Simulation summary

Q: What does rev-vdW-DF2 give for Ta2NbWSe8 [Pmm2, no. 25]?
A: The enthalpy of formation is -0.75 eV atom⁻¹.

Task: estimate the hybrid DFT (HSE06) result for ordered Sc3Zn0.5Hg0.5N [R32, no. 155] (remark: doubtful: it includes the strain energy of another functional's geometry).
Answer: enthalpy of formation -1.17 eV atom⁻¹

Task: estimate the r²SCAN+SOC result for Ti3SiC [Cmcm].
Answer: enthalpy of formation -0.90 eV atom⁻¹

Q: What does rSCAN give for HfZrAsP [P-6m2] (remark: doubtful: it includes the strain energy of another functional's geometry)?
A: The enthalpy of formation is -1.45 eV atom⁻¹.

Q: What does N12 give for Pd6CdSb [P4/mmm, no. 123]?
A: The enthalpy of formation is -0.42 eV atom⁻¹.

Q: What does DFT (r2SCAN) give for chalcopyrite cadmium germanium arsenide?
A: The enthalpy of formation is -0.15 eV atom⁻¹.
In experiments on CdGeAs2 (I-42d), the formation enthalpy is -64.8 kJ/mol.

Task: estimate the DFT (r2SCAN) result for Y4CoCuS2 [Amm2].
Answer: enthalpy of formation -1.22 eV atom⁻¹

Q: What does r²SCAN+rVV10 give for Ga2CuGeO5 [P3m1, no. 156]?
A: The enthalpy of formation is -1.34 eV atom⁻¹.

Task: estimate the hybrid DFT (HSE06) result for TaCoSi [R-3m].
Answer: enthalpy of formation -0.06 eV atom⁻¹

Q: What does SevenNet-0 (machine-learned potential) give for Fe3N2 [R-3c, no. 167]?
A: The enthalpy of formation is -0.04 eV atom⁻¹.

Q: What does DFT (r2SCAN) give for Sc2OsCu [P4/mmm, no. 123]?
A: The enthalpy of formation is -0.44 eV atom⁻¹.

Q: What does MACE-MPA-0 (machine-learned potential) give for AlW8 [I4/mmm, no. 139]?
A: The enthalpy of formation is 0.03 eV atom⁻¹.

Q: What does DFT (r2SCAN) give for ScTlSe2O8 [P-3m1, no. 164]?
A: The enthalpy of formation is -1.46 eV atom⁻¹.

Q: What does RPA@PBEsol give for Co2NiSi2 [R3m, no. 160] (remark: doubtful: it includes the strain energy of another functional's geometry)?
A: The enthalpy of formation is -0.27 eV atom⁻¹.

Q: What does hybrid DFT (HSE06) give for Ag2HgSiOTe3 [Cm, no. 8]?
A: The enthalpy of formation is -0.44 eV atom⁻¹.

Task: estimate the r²SCAN+rVV10 result for LiCaBN2 [I-4m2, no. 119].
Answer: enthalpy of formation -1.15 eV atom⁻¹

Q: What does MACE-MPA-0+D3(BJ) (machine-learned potential) give for magnesium indium selenide (MgIn2Se4) [R-3m, no. 166]?
A: The enthalpy of formation is -0.76 eV atom⁻¹.

Task: estimate the DFT (r2SCAN) result for ilmenite-type zinc metagermanate [R-3, no. 148].
Answer: enthalpy of formation -1.79 eV atom⁻¹

Task: estimate the DFT (LDA) result for HfSn2SSe5 [P3m1, no. 156] (remark: doubtful: it includes the strain energy of another functional's geometry).
Answer: enthalpy of formation -0.71 eV atom⁻¹

Task: estimate the DFT (r2SCAN) result for Ni3AuS [Pm-3m].
Answer: enthalpy of formation -0.01 eV atom⁻¹

Task: estimate the DFT (r2SCAN) result for ErCuGe [P63/mmc, no. 194].
Answer: enthalpy of formation -0.85 eV atom⁻¹

Task: estimate the SevenNet-l3i5+D3(BJ) (machine-learned potential) result for Mg2TiO4 [P-3m1].
Answer: enthalpy of formation -2.86 eV atom⁻¹
As measured, Mg2TiO4 (Fd-3m) has a formation enthalpy of -2164 kJ/mol, or -3.2041 eV/atom (298 K).

Q: What does DFT (r2SCAN) give for Hg4SnS5 [R-3m]?
A: The enthalpy of formation is -0.15 eV atom⁻¹.

Task: estimate the r²SCAN+rVV10 result for TiBr2Cl [Ama2, no. 40].
Answer: enthalpy of formation -1.76 eV atom⁻¹

Task: estimate the DFT (PBEsol) result for Ca3Cd4In2 [C2/m, no. 12].
Answer: enthalpy of formation -0.41 eV atom⁻¹

Q: What does hybrid DFT (HSE06) give for LuGeNO2 [Imma, no. 74] (remark: doubtful: it includes the strain energy of another functional's geometry)?
A: The enthalpy of formation is -1.83 eV atom⁻¹.

Task: estimate the rVV10 result for Pb3Cl2Br4 [P-3m1, no. 164].
Answer: enthalpy of formation -1.24 eV atom⁻¹

Task: estimate the SevenNet-0 (machine-learned potential) result for Y4IrS3 [Cmmm, no. 65].
Answer: enthalpy of formation -1.73 eV atom⁻¹

Q: What does hybrid DFT (HSE06) give for IrSbP [P21/c]?
A: The enthalpy of formation is -0.75 eV atom⁻¹.

Task: estimate the PET-OMat-S (machine-learned potential) result for MgSc3Ni2 [P4/mmm, no. 123].
Answer: enthalpy of formation -0.36 eV atom⁻¹

Q: What does DFT (r2SCAN) give for CaZn [P4/mmm]?
A: The enthalpy of formation is -0.22 eV atom⁻¹.

Task: estimate the MACE-MPA-0 (machine-learned potential) result for Al2GaPAs2 [Imm2, no. 44].
Answer: enthalpy of formation -0.48 eV atom⁻¹